{"formula": "Si", "case": "Osᵢ, charge 0, spin 1, about Td symmetry, nucleus: Si with 4 Si at 2.35 to 2.36 Å, 8.17 Å from the atom with the most spin, mean of 12 alike", "xc": "HSE06", "Voronoi spin population of the atom [electrons]": 0.003, "p-orbital spin population in the atom's PAW sphere [electrons]": 0.001}